DFT results

- cubic Na [No. 229]: rVV10 calculated band gap Eg 0.00 eV [experimental value: band gap = 0 eV (bcc, a metal, no gap)]
- rhombohedral CdZn3S3Se [No. 160], -1% uniaxial strain along [0001]: PBEsol strain-induced change in total energy 0.728 meV atom⁻¹, uniaxial stress (tension positive) -0.959 GPa
- bixbyite Y2O3: PBE0@PBE calculated band gap Eg 6.43 eV [experimental value: band gap = 5.6 eV (cubic)]
- monoclinic Ge3Si8C [No. 8]: PET-OMAD-S (machine-learned potential) atomic volume 19.7 Å3/atom
- orthorhombic FeCo3 [No. 65], +2.25% uniaxial strain along [001], other dimensions held: PBE net magnetic moment μ 1.86 μB/atom
- monoclinic AuCrO2 [No. 12]: PET-OMat-S (machine-learned potential) (remark: doubtful) atomic volume 12.6 Å3/atom
- CsCl-type AgLi [Pm-3m]: PBE B0 42 GPa
- orthorhombic SbBiO4 [No. 63]: HSE06 calculated direct gap Eg,dir 3.756 eV
- cubic Zr4CN3 [No. 221], -3% biaxial strain in the (001) plane: PBEsol calculated band gap Eg 0.00 eV
- tetragonal TaNbN [No. 129]: r2SCAN atomic volume 13.1 Å3/atom
- orthorhombic InAl2N3 [No. 36], +2% biaxial strain in the (001) plane: r2SCAN length of lattice vector a 9.955 Å, b-axis length 5.723 Å, unit cell dimension c 5.133 Å, D_calc 4.788 g/cm³, mean distance to the closest neighbouring atom 1.953 Å, d_min(N–first shell) 1.903 Å
- VSSe [P3m1]: vdW-DF-cx net magnetic moment μ 0.25 μB/atom